r2SCAN molecular dynamics predicts that one impact of a neutral 25 eV H atom on bare Ru(0001) (incident along the normal, aimed at a point 0.1 Å from the highest Ru atom, on a line that passes 0.10 Å from Ru at the top and 1.48 Å from Ru 2.0 Å below the top, slab at 0 K) (remark: the pseudopotentials make the closest collision's repulsion too high; one trajectory, not a mean; leaves out the loss to the electrons, which may be larger) has a deepest penetration of the hydrogen projectile beneath the uppermost slab atom (negative if it stays above that atom) of -0.76 Å, a shortest distance reached between the projectile and any ruthenium atom of 0.77 Å and a highest single-atom ruthenium recoil energy in the target of 0.97 eV.